Crystal & Symmetry & System & Theory & Remark & Surface energy [J/m2] \\
\hline
hexagonal FeNi(11$\bar{2}$0) & P$\bar{6}$m2, no. 187 & thickness t = 6.3 Å & EAM (force field) & - & 1.9 \\
trigonal SnGe$_{2}$Se$_{3}$(11$\bar{2}$0) & P3m1, no. 156 & thickness t = 4.0 Å & SevenNet-l3i5 (machine-learned potential) & - & 0.1 \\
Ag3In & P-6m2 & (11-20) surface, 7.7 Å film & PET-MAD-S 1.6 (machine-learned potential) & - & 0.7 \\
HfO2 & Pca21 & (100) surface, 5.2 Å film & LDA & doubtful: it includes the strain energy of another functional's geometry & 1.7 \\
monoclinic MgCd$_{2}$ZnTe$_{4}$(010) & Cm, no. 8 & thickness t = 4.6 Å & GGA-PBE & - & 0.2 \\
NiAg2Cu3 & C2/m & (100) surface, 11.9 Å film & EAM (force field) & - & 1.2 \\
hexagonal TaNbC$_{2}$(11$\bar{2}$0) & P$\bar{6}$m2, no. 187 & thickness t = 6.1 Å & RPBE & doubtful: it includes the strain energy of another functional's geometry & 2.4 \\
hexagonal MoP(11$\bar{2}$0) & P$\bar{6}$m2, no. 187 & thickness t = 4.8 Å & GGA-PBE & doubtful: it includes the strain energy of another functional's geometry & 2.2 \\
B20 CoSi(001) & P2$_{1}$3, no. 198 & thickness t = 6.6 Å & GGA-PBEsol & - & 2.2 \\
Ru(10$\bar{1}$0) & - & thickness t = 14.0 Å & PW91 & doubtful: it includes the strain energy of another functional's geometry & 2.9 \\
orthorhombic FeB$_{4}$(010) & Pnnm, no. 58 & thickness t = 7.9 Å & MACE-MPA-0 (machine-learned potential) & - & 3.1 \\
monoclinic ZrTiO$_{4}$(100) & C2/m, no. 12 & thickness t = 15.2 Å & GGA-PBEsol & - & 1.2 \\